1. silicon monotelluride (SiTe) (space group #5): r²SCAN and r²SCAN+rVV10 electronic part of the relative permittivity (ε$_{el}$) 10.4, ionic part of the relative permittivity 2.20, n 3.22, optical anisotropy Δn 0.839, reflectivity below the band gap 0.277, electronic polarizability 11.2 Å³ per formula unit